Calculated properties

Q: What does r2SCAN shifted to the HSE06 gap give for Rb3Tl3PtO8 (R-3m)?
A: The refractive index n (λ → ∞) is 2.18, the high-frequency dielectric constant is 4.74, the 589 nm refractive index is 2.32, the birefringence in the long-wavelength limit is 0.290, the refractive-index anisotropy at 589 nm is 0.383 and the optical absorption edge at 1 μm⁻¹ (direct transitions only) is 2.80 eV.

Q: What does r2SCAN+rVV10 give for monoclinic Al<sub>2</sub>SnBr<sub>8</sub> (No. 12)?
A: The effective mass of electrons is 1.40 m₀.

Task: estimate the r2SCAN+rVV10 result for Rb4Tl2S5 (P-1).
Answer: average net Bader charge per Rb atom 0.82 e, average net Bader charge per Tl atom 0.87 e and average net Bader charge per S atom -1.00 e

Q: What does r2SCAN give for Li6LaPd2 (P4/mmm)?
A: The number of electrons outside the atoms per formula unit is 2.36.